DFT results

Compound & Symmetry & System & Theory & Remark & Result \\
\hline
Ag2GeRuSiS5 & Cc & spin-paired calculation & r²SCAN+rVV10 & - & heat of formation -0.31 eV per atom \\
Ba3ScRhBi4 & Cm & - & r²SCAN & - & heat of formation -0.93 eV per atom \\
aluminum orthovanadate (AlVO4) & F-43m & - & HSE & - & mass density 1.90 g/cm^3; energy relative to the most stable decomposition products -51 meV/atom \\
ScCoPdSn(113) slab & P4/nmm & - & GGA-PBEsol & - & surface energy 1.54 J/m^2 \\
PtIrBr7 & P21/c & - & r²SCAN+rVV10 & - & heat of formation -0.35 eV per atom \\
RbSbO3 & R-3 & - & AFQMC on cohesion (with the RPA's size correction) & - & auxiliary-field QMC cohesive energy E_coh 4.09 eV per atom; proportion of the cohesion energy arising from correlation effects 52 % \\
SrIr5Ge3 & P21/m & - & r²SCAN & - & net magnetic moment μ 0.00 μB/atom \\
Zr2Re3Os & P63/mmc & - & r²SCAN & - & heat of formation -0.44 eV per atom \\
Ni3Pt & P63/mmc & - & r²SCAN & - & elastic shear modulus 81 GPa; modulus of elasticity in tension 214 GPa \\
TiVCoRuAs2 & P21/m & double counting: fixed, bands: pbesol, kelvin: 600 & PBEsol+DMFT at 600 K with a fixed double counting, paramagnetic & - & PM-state E_gap (DMFT) 0.0 eV; correlation-induced mass enhancement calculated with DMFT 1.75; Sommerfeld coefficient γ per formula unit from DMFT 20.5 mJ/(mol K²); maximum single-axis long-lived local moment of the paramagnetic phase from DMFT 0.95 μ_B; maximum DMFT instantaneous local moment √⟨m_z²⟩ 2.13 μ_B \\
Cr2Cd2C & P-3m1 & - & GGA-PBEsol & the magnetic order is undecided & largest site-resolved magnetic moment 0.26 μ_B; magnetization 0.00 T; magnitude of the spin polarization at the Fermi level 0.00 %; magnetic energy difference ΔE = E_other − EFM (lowest-energy other order) -1 meV per magnetic atom \\
Ga7Al4As11 & R3m & - & r²SCAN & - & average volume per atom 22.8 Å3/atom \\
spinel CoCr2O4 & Fd-3m & - & r²SCAN+U & - & wavenumber of the lowest optical phonon at the Γ point 198 cm⁻¹ \\
HfPtCu & Pnma & - & r²SCAN & - & theoretical Eg 0.00 eV \\
Cr2VO5 & P-1 & - & r²SCAN+U & - & magnetic energy difference ΔE = E_other − EFM (lowest-energy other order) 7 meV per magnetic atom \\
LaCF & C2/m & - & r²SCAN+rVV10 & - & average volume per atom 16.4 Å3/atom \\